Calculated properties

EuOH (R-3m) by DFT (PBEsol) (remark: without LO-TO splitting) => highest Γ-point phonon frequency 926 cm⁻¹
MgHgTe2 (P3m1, No. 156) by DFT (PBEsol) (remark: without LO-TO splitting) => highest Γ-point phonon frequency 243 cm⁻¹
L21 MnPd2In, pressurized to 2.5 GPa by r2SCAN meta-GGA (remark: without LO-TO splitting) => highest Γ-point phonon frequency 191 cm⁻¹
WRuNi2 (I-4m2) by DFT (PBEsol) (remark: without LO-TO splitting) => highest Γ-point phonon frequency 244 cm⁻¹